| Compound | Space group | Method | Computed band gap E_g [eV] |
|---|---|---|---|
| PbRe2 | I4/mmm, no. 139 | SCAN | 0.00 |